Simulation summary

D019 Fe3Ga (space group P63/mmc) was studied in DFT-PBEsol, where its lattice constant a equals 5.093 Å and its lattice constant c equals 4.109 Å.

PbGe4S2Te3 (space group Cm) was studied in DFT-r2SCAN, where its lattice constant a equals 7.784 Å, its lattice constant b equals 4.104 Å, its lattice constant c equals 16.76 Å, its density equals 5.893 g/cm³, its mean distance to the nearest neighbour equals 2.678 Å and its mean distance from S to its 3 nearest neighbours equals 2.584 Å.

Within DFT-r2SCAN, a Pb-for-Ga substitution in niobium gallium carbide (Nb2GaC) (space group R-3m) (1/7 substitution) is found to have a lattice constant a of 3.164 Å, a lattice constant c of 20.68 Å, a mean distance from the doped site to its 12 nearest neighbours of 3.105 Å and a change in volume per atom of 2.251 %.

Ti substituting for Zr in Zr2ZnN (space group R-3m) (1 in 14) was studied in DFT-r2SCAN, where its lattice constant a equals 3.261 Å, its lattice constant c equals 20.59 Å, its mean distance from the doped site to its 3 nearest neighbours equals 2.082 Å and its change in volume per atom equals -1.729 %.

A Cs-for-Ba substitution (14-fold site) in Ba5P4 (space group Cmce) (1/20 substitution) was studied in DFT-r2SCAN, where its lattice constant a equals 16.71 Å, its lattice constant b equals 8.386 Å, its lattice constant c equals 8.470 Å, its mean distance from the doped site to its 14 nearest neighbours equals 3.801 Å and its change in volume per atom equals 0.232 %.

Within DFT-r2SCAN, a Sn-for-In substitution in InAl3N2P2 (space group Pm) (1/4 substitution) is found to have a lattice constant a of 5.925 Å, a lattice constant b of 3.488 Å, a lattice constant c of 6.186 Å, a mean distance from the doped site to its 4 nearest neighbours of 2.356 Å and a change in volume per atom of 0.254 %.

Within DFT-PBEsol, ScHfMn4 (space group F-43m) is found to have a lattice constant a of 6.861 Å.

An Au-for-Hg substitution in Cd3HgS3Se (space group Cm) (1/4 substitution) was studied in DFT-r2SCAN, where its lattice constant a equals 15.51 Å, its lattice constant b equals 4.187 Å, its lattice constant c equals 7.261 Å, its mean distance from the doped site to its 4 nearest neighbours equals 2.515 Å and its change in volume per atom equals -0.960 %.

Within DFT-r2SCAN, a Pb-for-Sb substitution in Hf6IrSb2 (space group P31m) (1/6 substitution) is found to have a lattice constant a of 7.795 Å, a lattice constant c of 3.622 Å, a mean distance from the doped site to its 9 nearest neighbours of 3.018 Å and a change in volume per atom of 0.492 %.

A Be-for-Pd substitution in B2 PdIn (1/16 substitution) was studied in DFT-r2SCAN, where its lattice constant a equals 3.264 Å, its mean distance from the doped site to its 8 nearest neighbours equals 2.823 Å and its change in volume per atom equals -0.303 %.

Within DFT-r2SCAN, a Tl-for-In substitution in tetragonal silver indium diselenide (1/8 substitution) is found to have a lattice constant a of 6.155 Å, a lattice constant c of 11.91 Å, a mean distance from the doped site to its 4 nearest neighbours of 2.688 Å and a change in volume per atom of 0.527 %.

Cl substituting for Se in CdZn2SeTe2 (space group C222) (1 in 4) was studied in DFT-r2SCAN, where its lattice constant a equals 4.221 Å, its lattice constant b equals 7.582 Å, its lattice constant c equals 10.01 Å, its mean distance from the doped site to its 4 nearest neighbours equals 3.026 Å and its change in volume per atom equals 3.341 %.

A Fe-for-Zn substitution in chalcopyrite zinc germanium diarsenide (1/8 substitution) was studied in DFT-r2SCAN, where its lattice constant a equals 5.687 Å, its lattice constant c equals 11.14 Å, its mean distance from the doped site to its 4 nearest neighbours equals 2.422 Å and its change in volume per atom equals -0.044 %.

A Hg-for-Zn substitution in HZnOF (space group Pnma) (1/8 substitution) was studied in DFT-r2SCAN, where its lattice constant a equals 10.48 Å, its lattice constant b equals 3.191 Å, its lattice constant c equals 4.661 Å, its mean distance from the doped site to its 6 nearest neighbours equals 2.321 Å and its change in volume per atom equals 4.390 %.

S substituting for Se in ZnIr2Se4 (space group I41/amd) (1 in 16) was studied in DFT-r2SCAN, where its lattice constant a equals 7.407 Å, its lattice constant c equals 10.48 Å, its mean distance from the doped site to its 4 nearest neighbours equals 2.411 Å and its change in volume per atom equals -0.920 %.

Mo4Cr5 (space group I4/mmm) was studied in DFT-r2SCAN, where its lattice constant a equals 8.957 Å, its lattice constant c equals 2.999 Å, its density equals 8.884 g/cm³, its mean distance to the nearest neighbour equals 2.540 Å and its shortest distance between two atoms equals 2.539 Å.